When neutral helium at an interstitial site in TiOsP (titanium osmium phosphide) in P31m, No. 157 (pure-element reservoirs, 27-atom supercell) is calculated with r²SCAN, the formation energy is 3.2 eV.
When the neutral silicon vacancy (next to 2 Cd, 5 Os and 5 Si) in Os<sub>4</sub>Cd<sub>3</sub>Si<sub>3</sub> (osmium cadmium silicide) in C2/m, No. 12 (pure-element reservoirs, 30-atom supercell) is calculated with r²SCAN, the formation energy is 2.4 eV.
When the neutral tungsten vacancy (site 1 of 2) in TaW<sub>3</sub>Si<sub>8</sub> (tantalum tungsten silicide) in Pmmm, No. 47 (pure-element reservoirs, 24-atom supercell) is calculated with PET-MAD-S 1.6 (machine-learned potential), the formation energy is 4.1 eV.
When the neutral germanium vacancy in Ti<sub>2</sub>SiGe in C2/m, No. 12 (pure-element reservoirs, 28-atom supercell) is calculated with r²SCAN (remark: doubtful: the cell's symmetry or starting geometry may have kept it from a lower structure), the formation energy is 1.8 eV.
We ran MACE-MPA-0 (machine-learned potential) on the neutral germanium vacancy (6-fold site) in SnGe<sub>5</sub>N<sub>8</sub> in F-43m, No. 216 (pure-element reservoirs, 28-atom supercell) and found that its formation energy is 6.3 eV.
When the neutral tellurium vacancy (next to 3 Mo) in WMoTe<sub>4</sub> (tungsten molybdenum telluride) in P-6m2, No. 187 (pure-element reservoirs, 24-atom supercell) is calculated with rev-vdW-DF2, the formation energy is 2.9 eV.
When the neutral sulfur vacancy in tungstenite (tungsten(IV) sulfide) in P6<sub>3</sub>/mmc, No. 194 (supercell size: 24 atoms, chemical potential limit: S-rich) is calculated with optB88-vdW (remark: doubtful: it includes the strain energy of another functional's geometry), the formation energy is 3.3 eV.
We ran MACE-MPA-0 (machine-learned potential) on a neutral Y-on-La antisite in LaYAl2O6 in Imm2 (60-atom cell, from the pure elements) and found that its formation energy is 0.2 eV.